Calculated properties

Calculations on Bi on the Mg site (BiMg) in orthorhombic BaMgH4 in #63 (1 out of 8) with GGA-PBEsol yield a net spin magnetic moment per cell of 1 μB and a largest atomic spin magnetic moment of 0.086 μB.